r²SCAN+rVV10 predicts that the reaction F* + Hf(NEtMe)4 → NEtMe* + HfF(NEtMe)3 (Hf(NEtMe)4 = tetrakis(ethylmethylamido)hafnium) on amorphous SiO2 with a surface F density of 4.1 nm⁻² (1.45 nm² of surface per supercell) (remark: one patch of a glass that a learned potential made; the slab has a lower form) has a Bader charge of the reacting Si atom at the transition state of 3.29 e, a Bader charge of the reacting F atom at the transition state of -0.82 e, a Bader charge of the reacting Hf atom at the transition state of 2.47 e and a Bader charge of the reacting N atom at the transition state of -1.49 e.
r²SCAN+rVV10 predicts that the reaction C5H14NSi* → CH2* + C4H12NSi* at a full inhibitor layer of (dimethylamino)trimethylsilane (bound by SiMe3(NMe2) → SiC5H14N* + ½ H2; 2.0 per nm²) on clean rhodium (111) surface (0.99 nm² of surface per supercell) (remark: r2SCAN+rVV10's magnetism here may be an artefact) has a Bader charge of the reacting Si atom at the transition state of 2.88 e, a Bader charge of the reacting C atom at the transition state of -0.96 e and a Bader charge of the reacting N atom at the transition state of -1.36 e.
r²SCAN+rVV10 gives the reaction C4H11OSi* → CH3* + C3H8OSi* at a full inhibitor layer of methoxytrimethylsilane (bound by SiMe3(OMe) → SiC4H11O* + ½ H2; 2.6 per nm²) on bare Mo(110) (1.54 nm² cell) (remark: other bonds change too) a Bader charge of the reacting Si atom at the transition state of 1.81 e, a Bader charge of the reacting C atom at the transition state of -0.58 e and a Bader charge of the reacting O atom at the transition state of -1.17 e.
r²SCAN+rVV10 gives the reaction [C4H9S]* + MoCl5 → Cl* + [C4H9S]MoCl4 at a full inhibitor layer of butanethiol (bound by BuSH → C4H9S* + H*; 3.6 per nm²) on bare CoSi2(111) with the surface stacking sequence Si/Co/Si (1.10 nm² of surface per supercell) a Bader charge of the reacting Si atom at the transition state of 0.87 e, a Bader charge of the reacting S atom at the transition state of -0.67 e, a Bader charge of the reacting Mo atom at the transition state of 1.68 e and a Bader charge of the reacting Cl atom at the transition state of -0.69 e.
r²SCAN+rVV10 gives the reaction [C2H3O2]* + MoCp2H2 → H* + [C2H3O2]MoH(C5H5)2 (MoCp2H2 = bis(cyclopentadienyl)dihydridomolybdenum) at a full inhibitor layer of acetic acid (bound by AcOH + NH2* → C2H3O2* + NH3; 4.3 per nm²) on amorphous Si3N4 with 4.3×10¹⁴ cm⁻² NH2 and 4.3×10¹⁴ cm⁻² NH (1.16 nm² of surface per supercell) (remark: one patch of a glass that a learned potential made; the slab has a lower form) a Bader charge of the reacting Si atom at the transition state of 3.13 e, a Bader charge of the reacting O atom at the transition state of -1.34 e, a Bader charge of the reacting Mo atom at the transition state of 1.46 e and a Bader charge of the reacting H atom at the transition state of -0.68 e.
r²SCAN+rVV10 gives the reaction Hf(NMe2)4 → C8H23HfN4* + H* (by C-H scission; Hf(NMe2)4 = tetrakis(dimethylamido)hafnium) at a full inhibitor layer of butanethiol (bound by BuSH → C4H9S* + H*; 4.4 per nm²) on pristine NiSi(010) in the Pnma setting, where b is the smallest lattice parameter (1.13 nm² of surface per supercell) (remark: the slab has a lower form) a Bader charge of the reacting Si atom at the transition state of 1.09 e, a Bader charge of the reacting C atom at the transition state of 0.49 e and a Bader charge of the reacting H atom at the transition state of -0.16 e.
r²SCAN+rVV10 predicts that the reaction O-[C4H12NSi]* + Hf(OiPr)4 → O-Hf(OiPr)3* + [C4H12NSi]OiPr (Hf(OiPr)4 = tetraisopropoxohafnium) at a full inhibitor layer of bis(dimethylamino)dimethylsilane (bound by SiMe2(NMe2)2 + H* → SiC4H12N* + C2H7N; 1.7 per nm²), less one molecule per cell, on amorphous HfO2 with 6.7×10¹⁴ OH/cm² (1.19 nm² of surface per supercell) (remark: one patch of a glass that a learned potential made) has a Bader charge of the reacting Si atom at the transition state of 3.09 e and a Bader charge of the reacting Hf atom at the transition state of 2.66 e.